First-principles data

Compound, Space group, System, Method, Remark, Result
SrCaTi₂O₆, #26, -, r²SCAN, -, "P_sp 28.0 μC/cm2; barrier height for polarisation switching, upper bound 3.3 meV per atom; upper bound to the double-well depth of the polar distortion 3.3 meV per atom; upper limit on the intrinsic ferroelectric switching field E_sw 2.5 MV/cm; excess energy of the non-polar reference phase over the polar crystal 3.3 meV per atom"
Ba₃In₄O₉, #155, hole carriers, r²SCAN+SOC, -, largest ratio of power factor to scattering time at room temperature 30 ×10¹⁰ W/(m K² s); largest ratio of power factor to scattering time at 600 K 34 ×10¹⁰ W/(m K² s); largest ratio of power factor to scattering time at 900 K 37 ×10¹⁰ W/(m K² s)
Y2Ag2TeSe3, Cm, electrons, r²SCAN+SOC, -, Seebeck coefficient S at room temperature and doping concentration 1e+18 cm⁻³ -412 μV/K; Seebeck coefficient S at room temperature and doping concentration 1e+19 cm⁻³ -224 μV/K; Seebeck coefficient S at room temperature and doping concentration 1e+20 cm⁻³ -87 μV/K; Seebeck coefficient S at room temperature and doping concentration 1e+21 cm⁻³ -42 μV/K
InAl₂N₃, #9, -, r²SCAN, signs depend on the cell's orientation, piezoelectric constant d11 1.6 pC/N; piezoelectric constant d12 -1.8 pC/N; piezoelectric constant d13 0.1 pC/N; piezoelectric constant d15 1.9 pC/N; piezoelectric constant d24 1.9 pC/N; piezoelectric constant d26 -3.5 pC/N
rock salt AgCl, #225, -, r²SCAN, -, Fröhlich coupling constant α for electrons 1.72; polaronic binding energy of a conduction electron 39 meV; polaron effective mass m*_p (electron) 0.39 m₀; hole Fröhlich coupling constant 3.21; polaron binding energy for holes 75 meV; polaronic hole mass 1.8 m₀
LaWBO₆, #4, -, r²SCAN, signs depend on the cell's orientation, e34 coefficient 0.00 C/m²; e36 coefficient 0.00 C/m²
Na2Ga2GeSe6, Fdd2, -, r²SCAN+rVV10 and r²SCAN, signs depend on the cell's orientation, e15 coefficient 0.13 C/m²; e24 coefficient -0.55 C/m²; e31 coefficient 0.03 C/m²; e32 coefficient -0.15 C/m²; e33 coefficient 0.14 C/m²
MgGeP2, I-42d, electrons, r²SCAN+SOC, -, Seebeck coefficient S at T = 900 K and doping concentration 1e+18 cm⁻³ -676 μV/K; Seebeck coefficient S at T = 900 K and doping concentration 1e+19 cm⁻³ -478 μV/K; Seebeck coefficient S at T = 900 K and doping concentration 1e+20 cm⁻³ -285 μV/K; Seebeck coefficient S at T = 900 K and doping concentration 1e+21 cm⁻³ -132 μV/K
Er₃CrS₆, #58, T/K = 600, r²SCAN, -, median group speed of heat-carrying modes in the direction of best heat conduction 1.8 km s⁻¹; median phonon scattering time for heat-carrying modes in the direction of best heat conduction 3.3 ps
HfAg, #129, -, r²SCAN, -, plasma frequency 4.4 eV; Fermi-surface rms of the electron group velocity 0.52 ×10⁶ m/s; ω_log 11 meV; α²F(ω)/ω-weighted RMS phonon energy 14 meV; λ⟨ω²⟩ 49 meV²; phonon energy at which the cumulative electron-phonon coupling λ(ω) reaches half its total 12 meV
AgPt₂S₄, #10, -, HSE06+SOC, -, "σ/τ in the direction of maximum conductivity at zero doping and T = 600 K 0.00013 ×10¹⁸ per Ω m s; σ/τ in the direction of maximum conductivity at zero doping and T = 900 K 0.0090 ×10¹⁸ per Ω m s; electrical conductivity divided by relaxation time (undoped, second-best conducting axis, 600 K) 0.00011 ×10¹⁸ per Ω m s; electrical conductivity divided by relaxation time (undoped, second-best conducting axis, 900 K) 0.0079 ×10¹⁸ per Ω m s; smallest principal value of intrinsic σ/τ at 600 K 0.00011 ×10¹⁸ per Ω m s; smallest principal value of intrinsic σ/τ at 900 K 0.0076 ×10¹⁸ per Ω m s"
Cu2Ga2Te3Se, C2, -, r²SCAN+SOC, "The undoped crystal's own electrons and holes change the coefficient by 10 μV/K or more up to 10¹⁹ per cm³ at 900 K, and the second set's often at heavier doping and lower temperature too. Those values hang on the gap, and on giving electrons and holes the same relaxation time. r2SCAN usually makes a gap too narrow. HSE06 gives these bands a gap of 1.19 eV", undoped electrical conductivity over relaxation time at room temperature 1.1e-05 ×10¹⁸ per Ω m s; undoped electrical conductivity over relaxation time at 600 K 0.0096 ×10¹⁸ per Ω m s; undoped electrical conductivity over relaxation time at 900 K 0.13 ×10¹⁸ per Ω m s